Relaxed structures from a DFT study of Fe on Ga's site next to Li on Ga's site in GaN (P63mc)

They can include metastable forms, forms that only their symmetry keeps from distorting, and reference structures, such as a clean host or a free molecule. Many lattices were held, and may come from another functional. Learned potentials proposed many of the starting structures, and made any amorphous part.

A supercell with the defect (1 Fe, 34 Ga, 1 Li and 36 N atoms, charge -2, net moment 5 μB), relaxed in r2SCAN:
72
Lattice="-7.9599 2.7574 5.1846 7.9599 -2.7574 5.1846 4.7759 8.2721 5.1846" pbc="T T T"
N -0.003 1.861 1.957
Ga -1.588 0.92 2.587
Ga 1.595 0.896 2.582
N 6.376 -1.837 4.548
N -1.581 0.916 4.535
N 1.591 0.926 4.546
N 4.782 0.923 4.547
N -3.185 3.678 4.541
N -0.003 3.679 4.549
N 3.182 3.671 4.551
Ga 4.746 -0.939 5.161
Ga -3.186 1.829 5.227
Ga 0 1.832 5.188
Ga 3.186 1.827 5.18
Ga 6.361 1.846 5.191
Ga -1.6 4.598 5.191
Ga 1.59 4.601 5.183
Ga 4.776 4.598 5.19
Ga 3.178 7.354 5.185
N 4.786 -0.917 7.14
N 0.018 1.836 7.141
N 3.189 1.835 7.135
N 6.355 1.834 7.142
N -3.116 1.873 7.115
N 7.96 4.522 7.117
N -4.769 4.596 7.142
N -1.587 4.612 7.142
N 1.592 4.589 7.139
N 4.769 4.594 7.141
N -0.004 7.342 7.14
N 3.162 7.349 7.138
N 6.282 7.402 7.095
Ga -1.623 0.934 7.767
Ga 1.595 0.916 7.78
Ga 4.78 0.91 7.78
Ga 7.958 0.933 7.775
Ga -3.182 3.635 7.768
Ga -0.007 3.673 7.775
Ga 3.189 3.674 7.778
Ga 6.399 3.701 7.768
Ga 9.523 3.702 7.767
Ga -4.769 6.427 7.78
Ga -1.588 6.44 7.78
Ga 1.582 6.435 7.78
Ga 4.795 6.45 7.766
Li 7.962 6.437 7.761
Ga 0.005 9.188 7.766
N 1.595 0.948 9.723
N -0.003 3.685 9.732
N 3.187 3.678 9.732
N 6.364 3.673 9.731
N 9.548 3.673 9.731
N -1.598 6.439 9.726
N 1.598 6.426 9.725
N 4.772 6.435 9.73
N -3.209 9.178 9.72
N 0.026 9.177 9.712
N 7.96 6.436 9.792
Ga 7.956 4.633 10.345
Ga 6.399 7.335 10.346
Ga -0.001 1.838 10.376
Ga 3.188 1.834 10.376
Ga 1.593 4.6 10.379
Ga 4.783 4.601 10.363
Ga 0.002 7.36 10.413
Ga 3.184 7.354 10.367
Fe -1.586 10.106 10.396
N 1.608 4.583 12.33
N 4.776 4.598 12.319
N 3.185 7.352 12.32
N 6.36 7.357 12.328
Ga 4.771 6.442 12.961

A supercell with the defect (1 Fe, 34 Ga, 1 Li and 36 N atoms, charge -2, net moment 5 μB), relaxed in HSE06:
72
Lattice="-7.9599 2.7574 5.1846 7.9599 -2.7574 5.1846 4.7759 8.2721 5.1846" pbc="T T T"
N -0.005 1.861 1.958
Ga -1.589 0.92 2.587
Ga 1.594 0.897 2.581
N 6.375 -1.839 4.548
N -1.58 0.914 4.535
N 1.591 0.927 4.547
N 4.781 0.924 4.547
N -3.185 3.681 4.541
N -0.005 3.678 4.55
N 3.181 3.672 4.551
Ga 4.746 -0.939 5.161
Ga -3.183 1.83 5.225
Ga -0.001 1.831 5.187
Ga 3.186 1.829 5.179
Ga 6.361 1.846 5.19
Ga -1.6 4.599 5.19
Ga 1.588 4.6 5.182
Ga 4.775 4.598 5.189
Ga 3.176 7.352 5.185
N 4.786 -0.916 7.142
N 0.019 1.837 7.14
N 3.19 1.837 7.136
N 6.354 1.832 7.142
N -3.106 1.879 7.111
N 7.961 4.511 7.113
N -4.768 4.598 7.142
N -1.586 4.613 7.142
N 1.592 4.588 7.139
N 4.769 4.595 7.141
N -0.004 7.341 7.142
N 3.16 7.348 7.139
N 6.277 7.407 7.097
Ga -1.621 0.933 7.766
Ga 1.596 0.918 7.779
Ga 4.78 0.911 7.779
Ga 7.957 0.932 7.774
Ga -3.181 3.637 7.766
Ga -0.007 3.672 7.774
Ga 3.189 3.675 7.777
Ga 6.399 3.7 7.766
Ga 9.523 3.698 7.766
Ga -4.769 6.428 7.779
Ga -1.588 6.44 7.779
Ga 1.582 6.434 7.779
Li 7.968 6.433 7.761
Ga 4.795 6.451 7.765
Ga 0.007 9.188 7.764
N 1.596 0.954 9.723
N -0.005 3.685 9.732
N 3.187 3.68 9.732
N 6.363 3.674 9.732
N 9.546 3.671 9.732
N -1.6 6.438 9.727
N 1.598 6.424 9.725
N 4.772 6.435 9.731
N -3.212 9.177 9.72
N 0.029 9.176 9.712
N 7.959 6.436 9.805
Ga 7.956 4.633 10.345
Ga 6.399 7.337 10.347
Ga -0.003 1.838 10.375
Ga 3.189 1.838 10.376
Ga 1.592 4.598 10.378
Ga 4.782 4.602 10.362
Ga 0.004 7.358 10.412
Ga 3.183 7.352 10.366
Fe -1.585 10.107 10.399
N 1.608 4.58 12.33
N 4.777 4.598 12.32
N 3.185 7.351 12.32
N 6.36 7.358 12.332
Ga 4.771 6.442 12.96

A supercell with the defect (1 Fe, 34 Ga, 1 Li and 36 N atoms, charge -2, net moment 5 μB), relaxed in PBEsol:
72
Lattice="-7.9599 2.7574 5.1846 7.9599 -2.7574 5.1846 4.7759 8.2721 5.1846" pbc="T T T"
N -0.004 1.86 1.957
Ga -1.589 0.92 2.588
Ga 1.594 0.898 2.581
N 6.376 -1.837 4.547
N -1.582 0.916 4.536
N 1.592 0.926 4.545
N 4.782 0.922 4.547
N -3.185 3.678 4.541
N -0.003 3.679 4.549
N 3.183 3.672 4.551
Ga 4.745 -0.94 5.161
Ga -3.188 1.83 5.228
Ga 0 1.832 5.188
Ga 3.187 1.827 5.18
Ga 6.361 1.846 5.191
Ga -1.6 4.598 5.191
Ga 1.59 4.601 5.183
Ga 4.778 4.6 5.19
Ga 3.181 7.354 5.186
N 4.784 -0.918 7.141
N 0.02 1.836 7.14
N 3.189 1.835 7.136
N 6.354 1.833 7.142
N -3.114 1.874 7.115
N 7.96 4.518 7.116
N -4.768 4.595 7.142
N -1.587 4.613 7.142
N 1.592 4.589 7.139
N 4.77 4.595 7.141
N -0.004 7.344 7.141
N 3.162 7.349 7.138
N 6.277 7.406 7.084
Ga -1.621 0.934 7.766
Ga 1.596 0.915 7.781
Ga 4.78 0.91 7.779
Ga 7.958 0.934 7.775
Ga -3.18 3.635 7.768
Ga -0.006 3.673 7.775
Ga 3.189 3.674 7.778
Ga 6.399 3.7 7.768
Ga 9.524 3.7 7.767
Ga -4.768 6.427 7.78
Ga -1.587 6.441 7.78
Ga 1.582 6.435 7.78
Ga 4.793 6.45 7.765
Li 7.965 6.433 7.755
Ga 0.003 9.19 7.771
N 1.595 0.945 9.724
N -0.003 3.685 9.732
N 3.187 3.677 9.732
N 6.365 3.673 9.731
N 9.548 3.673 9.732
N -1.598 6.439 9.726
N 1.598 6.426 9.725
N 4.772 6.435 9.729
N -3.206 9.18 9.722
N 0.02 9.18 9.717
N 7.959 6.436 9.788
Ga 7.956 4.634 10.346
Ga 6.4 7.334 10.346
Ga -0.001 1.835 10.376
Ga 3.187 1.831 10.377
Ga 1.593 4.599 10.379
Ga 4.782 4.6 10.363
Ga 0.001 7.361 10.414
Ga 3.184 7.353 10.367
Fe -1.59 10.11 10.396
N 1.609 4.581 12.33
N 4.777 4.598 12.32
N 3.185 7.352 12.32
N 6.359 7.357 12.327
Ga 4.772 6.443 12.963

A supercell with the defect (1 Fe, 34 Ga, 1 Li and 36 N atoms, charge -2, net moment 5 μB), relaxed in RPBE:
72
Lattice="-7.9599 2.7574 5.1846 7.9599 -2.7574 5.1846 4.7759 8.2721 5.1846" pbc="T T T"
N -0.001 1.858 1.959
Ga -1.589 0.92 2.588
Ga 1.598 0.892 2.581
N 6.376 -1.837 4.547
N -1.585 0.918 4.537
N 1.591 0.926 4.545
N 4.782 0.923 4.547
N -3.185 3.676 4.541
N -0.003 3.679 4.55
N 3.183 3.672 4.552
Ga 4.742 -0.941 5.155
Ga -3.192 1.829 5.232
Ga -0.002 1.832 5.188
Ga 3.186 1.827 5.18
Ga 6.362 1.846 5.191
Ga -1.6 4.598 5.191
Ga 1.59 4.602 5.183
Ga 4.779 4.6 5.191
Ga 3.182 7.354 5.186
N 4.785 -0.917 7.135
N 0.015 1.835 7.141
N 3.188 1.835 7.136
N 6.356 1.836 7.143
N -3.138 1.861 7.124
N 7.96 4.546 7.126
N -4.769 4.597 7.143
N -1.589 4.61 7.143
N 1.591 4.589 7.14
N 4.769 4.594 7.142
N -0.003 7.343 7.135
N 3.167 7.348 7.139
N 6.304 7.39 7.099
Ga -1.628 0.934 7.766
Ga 1.594 0.913 7.78
Ga 4.78 0.909 7.779
Ga 7.959 0.933 7.776
Ga -3.184 3.631 7.768
Ga -0.008 3.672 7.776
Ga 3.189 3.674 7.779
Ga 6.402 3.705 7.768
Ga 9.521 3.706 7.767
Ga -4.769 6.429 7.781
Ga -1.587 6.44 7.78
Ga 1.582 6.436 7.78
Ga 4.801 6.449 7.765
Li 7.963 6.434 7.758
Ga 0.004 9.189 7.767
N 1.595 0.944 9.724
N -0.003 3.684 9.733
N 3.186 3.677 9.733
N 6.364 3.672 9.731
N 9.549 3.674 9.732
N -1.596 6.44 9.727
N 1.595 6.428 9.726
N 4.772 6.435 9.729
N -3.204 9.181 9.722
N 0.023 9.179 9.711
N 7.959 6.436 9.761
Ga 7.957 4.637 10.34
Ga 6.403 7.333 10.34
Ga -0.002 1.835 10.376
Ga 3.187 1.832 10.377
Ga 1.592 4.6 10.379
Ga 4.783 4.601 10.364
Ga 0.001 7.365 10.419
Ga 3.183 7.354 10.367
Fe -1.585 10.107 10.401
N 1.608 4.586 12.332
N 4.777 4.599 12.32
N 3.185 7.352 12.32
N 6.361 7.356 12.322
Ga 4.773 6.444 12.962
